Calculated properties

- 4H-SiC (P63mc), F on C's site next to a vacancy of C, on the quasi-cubic site of C and the quasi-cubic site of C, net spin 1 μB at charge 0 and 0 μB at charge -1: DD-r2SCAN trap level Et − Ev (0/-1) 2.41 eV, trap depth Ec − Et (0/-1) 1.10 eV
- cubic ordered Mg0.25Zn0.75Se (P-43m), Pt interstitial defect, ordered alloy: HSE (remark: a lower state may be missing; spin-orbit coupling matters here, and is left out; less sure for a partly filled d or f shell; the host's gap may be too narrow; this method missed its lab check) trap level Et − Ev (+2/+1) 0.43 eV, trap depth Ec − Et (+2/+1) 2.21 eV, trap level Et − Ev (+1/0) 0.74 eV, trap depth Ec − Et (+1/0) 1.90 eV
- wurtzite aluminum nitride, Y atom occupying an Al lattice site next to a vacancy on the N sublattice, lowest-energy configuration for each charge state: DD-r2SCAN (remark: the spin is unsure; not checked against measurements) trap level Et − Ev (0/-1) 4.89 eV, rate of change with pressure of ET − EV for the (0/-1) level 11 meV/GPa, ∂(E_CBM − ε(0/-1))/∂P 33 meV/GPa
- Ti atom dissolved interstitially in amorphous Al2O3, averaged over the lowest-energy site in each cell: HSE06 on r2SCAN geometries (remark: not checked against measurements; a learned potential made the glass) trap level Et − Ev (+4/+3) 1.76 eV, trap level Et − Ev (+3/+2) 3.60 eV
- cubic ordered Ga0.875Al0.125As (F-43m), P atom occupying an Al lattice site, ordered alloy: G0W0 from r2SCAN + r2SCAN relaxation energies (remark: spin-orbit coupling matters here, and is left out; not converged with the cell's size; not checked against measurements) trap level Et − Ev (+2/+1) 0.74 eV, trap level Et − Ev (+1/0) 1.05 eV
- tetragonal ordered In0.5Al0.5P (P-4m2), Rh atom occupying an Al lattice site: DD-RSH-CAM (remark: less sure for a partly filled d or f shell) trap level Et − Ev (-1/-2) 1.98 eV, trap depth Ec − Et (-1/-2) 0.40 eV
- cubic ordered AlSb0.75As0.25 (P-43m), Sn atom occupying an Al lattice site, ordered alloy: HSE06 + a hydrogenic model with r2SCAN's band mass (remark: spin-orbit coupling matters here, and is left out; this method missed its lab check) trap level Et − Ev (+1/0) 1.40 eV, trap depth Ec − Et (+1/0) 0.02 eV
- ordered inverse spinel zinc orthostannate (P4122), Ni atom occupying a Sn lattice site: DD-RSH-CAM (remark: less sure for a partly filled d or f shell; the carriers may be the host's own; a charge may not be stable; the host's gap may be too wide; this method missed its lab check) trap level Et − Ev (+2/+1) 1.46 eV, trap depth Ec − Et (+2/+1) 3.32 eV
- Ta on W's site in free-standing monolayer WS2 (2H) under 4% biaxial tension: r2SCAN+rVV10 + SOC (remark: such values missed their lab check) trap level Et − Ev (0/-1) 0.47 eV, trap depth Ec − Et (0/-1) 0.51 eV, defect level ε(0/-1) with respect to the vacuum level -5.20 eV
- zinc-blende GaP (F-43m), Tc on Ga's site, in its lowest form at each charge: HSE (remark: not checked against measurements) trap level Et − Ev (0/-1) 1.76 eV, rate of change with pressure of ET − EV for the (0/-1) level 0 meV/GPa, ∂(E_CBM − ε(0/-1))/∂P -20 meV/GPa
- β-silicon nitride (P63/m), Hf atom occupying a Si lattice site next to a Si-on-N antisite, lowest-energy configuration for each charge state: DD-r2SCAN (remark: the pair may not be bound; not checked against measurements) trap level Et − Ev (-1/-2) 5.24 eV, rate of change with pressure of ET − EV for the (-1/-2) level 2 meV/GPa, ∂(E_CBM − ε(-1/-2))/∂P 12 meV/GPa
- cubic ordered In0.25Al0.75P (P-43m), Cr atom occupying an Al lattice site, ordered alloy: r2SCAN with HSE06 band edges (remark: less sure for a partly filled d or f shell; a charge may not be stable; the host's gap may be too narrow; this method missed its lab check) trap level Et − Ev (-1/-2) 2.34 eV, trap depth Ec − Et (-1/-2) 0.06 eV
- bixbyite yttrium oxide, Zr atom occupying an Y lattice site, on Y bonded to 6 O at 2.28 Å on average, magnetization 0 μB per cell at charge +1 and 1 μB per cell at charge 0, not the lowest-energy form at charge +1: HSE trap level Et − Ev (+1/0) 5.07 eV, trap depth Ec − Et (+1/0) 0.58 eV
- As2Se3 (C2/m), Li on As's site, on the 4i site with 6 Se neighbours at a mean 2.68 Å: r2SCAN+rVV10 with HSE06 band edges (remark: this method missed its lab check) trap level Et − Ev (0/-2) 0.02 eV, trap depth Ec − Et (0/-2) 1.04 eV
- alpha-alumina (R-3c), Ga atom occupying an Al lattice site next to a vacancy on the O sublattice, M_tot = 0 μ_B at q = +2, M_tot = 1 μ_B at q = +1, metastable state at q = +2: r²SCAN (remark: one charge is never the lowest (negative U); this method missed its lab check) trap level Et − Ev (+2/+1) 2.32 eV, trap depth Ec − Et (+2/+1) 4.83 eV
- cubic ordered ZnSe0.25S0.75 (P-43m), F atom occupying a S lattice site, ordered alloy: r2SCAN with HSE06 band edges (remark: the host's gap may be too narrow; this method missed its lab check) trap level Et − Ev (+1/-1) 2.22 eV, trap depth Ec − Et (+1/-1) 0.82 eV
- a-SiOC with 9% C and no H, with a single Sn interstitial, averaged over the lowest-energy site in each cell: DD-PBE0 on r2SCAN geometries (remark: not checked against measurements; the glass is a bond-switching model) trap level Et − Ev (+2/0) 3.70 eV
- cubic diamond (carbon), substitutional Co atom, spin magnetic moments of 1 and 2 μB in charge states 0 and -1, respectively: DD-r2SCAN trap level Et − Ev (0/-1) 3.38 eV, trap depth Ec − Et (0/-1) 2.21 eV
- tetragonal ordered AlSb0.5As0.5 (P-4m2), Ir atom occupying an Al lattice site, ordered alloy: HSE (remark: spin-orbit coupling matters here, and is left out; less sure for a partly filled d or f shell) trap level Et − Ev (+1/0) 0.28 eV, trap depth Ec − Et (+1/0) 1.06 eV, trap level Et − Ev (0/-1) 1.16 eV, trap depth Ec − Et (0/-1) 0.18 eV
- Rh atom dissolved interstitially in amorphous AlN, averaged over the lowest-energy site in each cell: r2SCAN+rVV10 on r2SCAN geometries (remark: not checked against measurements; a learned potential made the glass; charge or spin leaves the guest in some cells) trap level Et − Ev (+2/+1) 0.03 eV
- alpha-quartz silica, Sn atom occupying a Si lattice site next to a vacancy on the Si sublattice, spin magnetic moments of 0 and 1 μB in charge states -2 and -3, respectively: DD-r2SCAN (remark: the same atoms are lower as another defect; it has rearranged away from the named sites; one charge is never the lowest (negative U); an unsure charge correction) trap level Et − Ev (-2/-3) 8.78 eV, trap depth Ec − Et (-2/-3) 1.80 eV
- hexagonal gallium nitride, Mn atom occupying a Ga lattice site next to a Zn atom occupying a Ga lattice site, lowest-energy configuration for each charge state: HSE (remark: not checked against measurements) trap level Et − Ev (+1/0) 0.90 eV, rate of change with pressure of ET − EV for the (+1/0) level 5 meV/GPa, ∂(E_CBM − ε(+1/0))/∂P 33 meV/GPa
- rutile germanium dioxide, Au interstitial defect: G0W0 from r2SCAN + r2SCAN relaxation energies (remark: a lower state may be missing; spin-orbit coupling matters here, and is left out; less sure for a partly filled d or f shell; an unsure finite-size correction; the host's gap may be too narrow; not converged with the cell's size; not checked against measurements) trap level Et − Ev (+4/+3) 0.15 eV, trap level Et − Ev (+3/+2) 1.26 eV
- sinoite (disilicon dinitride oxide), Fe atom occupying a Si lattice site, spin magnetic moments of 4 and 5 μB in charge states 0 and -1, respectively: DD-r2SCAN trap level Et − Ev (0/-1) 1.74 eV, trap depth Ec − Et (0/-1) 6.31 eV
- α-tellurium dioxide, Gd atom occupying a Te lattice site: HSE (remark: a charge may not be stable; the host's gap may be too narrow; not checked against measurements; 4f levels left out) trap level Et − Ev (+3/+2) 0.22 eV, trap depth Ec − Et (+3/+2) 3.97 eV
- yttrium aluminum garnet (YAG), Rh atom occupying an Al lattice site, site 16a, first coordination shell 6 × O, average site–O distance 1.92 Å: DD-RSH-CAM (remark: less sure for a partly filled d or f shell; the carriers may be the host's own; a charge may not be stable; the host's gap may be too wide) trap level Et − Ev (+4/+2) 0.78 eV, trap depth Ec − Et (+4/+2) 7.30 eV
- m-zirconia, Fe atom occupying a Zr lattice site, spin magnetic moments of 5 and 4 μB in charge states -1 and -2, respectively: HISS (remark: this method missed its lab check) trap level Et − Ev (-1/-2) 3.71 eV, trap depth Ec − Et (-1/-2) 2.42 eV
- Zn atom dissolved interstitially in amorphous Zr2Al2O7, averaged over the lowest-energy site in each cell: r2SCAN+rVV10 on r2SCAN geometries (remark: not checked against measurements; a learned potential made the glass; charge or spin leaves the guest in some cells) trap level Et − Ev (+2/0) 3.21 eV
- triclinic ordered GeSe0.25S0.75 (P-1), F atom occupying a S lattice site, atomically ordered alloy, substitution at the 2i Wyckoff site, 3 neighbouring Ge atoms, average site–Ge distance 2.44 Å: r2SCAN+rVV10 with HSE06 band edges (remark: this method missed its lab check) trap level Et − Ev (+1/-1) 0.91 eV, trap depth Ec − Et (+1/-1) 0.71 eV
- bixbyite In2O3 (Ia-3), Ti on In's site next to a vacancy of In, on the In site with 6 O neighbours at a mean 2.18 Å and the In site with 6 O neighbours at a mean 2.19 Å, net spin 1 μB at charge +1 and 0 μB at charge 0: HSE (remark: one charge is never the lowest (negative U)) trap level Et − Ev (+1/0) 1.86 eV, trap depth Ec − Et (+1/0) 0.75 eV
- cubic ordered In0.25Al0.75As (P-43m), Pb atom occupying an In lattice site, ordered alloy: G0W0 from r2SCAN + r2SCAN relaxation energies (remark: spin-orbit coupling matters here, and is left out; not converged with the cell's size; not checked against measurements) trap level Et − Ev (+1/0) 1.60 eV, trap level Et − Ev (0/-1) 2.00 eV
- cristobalite-like germanium diselenide (I-42d), Mn atom occupying a Ge lattice site: HSE (remark: less sure for a partly filled d or f shell; the host's gap may be too narrow; this method missed its lab check) trap level Et − Ev (0/-1) 0.55 eV, trap depth Ec − Et (0/-1) 1.90 eV, trap level Et − Ev (-1/-2) 1.31 eV, trap depth Ec − Et (-1/-2) 1.13 eV